{"compound": "iron vanadium oxide FeVO3", "space_group": "R-3", "system": "face: (0 1 2)", "method": "r2SCAN+U", "overpotential for the oxygen evolution reaction (OER) [V]": 1.15, "ΔG(OH* → O*) [eV]": 2.38, "OH adsorption free energy [eV]": 0.55}